formula	symmetry	system	method	remark	lowest q = 0 optical phonon frequency ν_opt (minus sign if imaginary) [1/cm]
Mo3Co	Pm-3n	on the lattice of Mo3Al	DFT (r2SCAN)	doubtful	114.9
GaB3P3Sb	Cm	-	hybrid DFT (HSE06)	-	99.60